Formula & System & Functional & Remark & Zn 2p3/2 core ionization energy (relative to the vacuum level of the surface with no adsorbate, calibrated using one experimental peak) [eV] \\
\hline
wurtzite ZnO(10$\bar{1}$0) bearing 11.9 F per nm² after fluorination & surface Zn atom (bonded to 2 F and O, and to S of the adsorbate; 0.2 Å below the adsorbate-free surface's top heavy atom) beside intact adsorbed EtSH, areal coverage of 0.75 per square nanometer & PBEsol ΔSCF on r2SCAN+rVV10 geometries & its lab check passed, but had no case like this; the surface is metastable, as it has a lower form; its calibration, in a metal, may not carry over; a bond of the surface opens & 1028.53 \\